First-principles data

low-density amorphous InGaZnO4 (5.24 g/cm³), Ga atom (bonded to 4 O; 3.63 Å from the defect) at interstitial H (charge -1; as H on metal; nearest metals Ga at 1.6 Å, Zn at 3.1 Å, Zn at 3.2 Å, Ga at 3.2 Å and Zn at 3.3 Å) / HSE06 on r2SCAN geometries (remark: such values missed their lab check; a learned potential made the glass; usually not the lowest form at this charge) / ⁷¹Ga quadrupolar coupling constant C_Q 18.7 MHz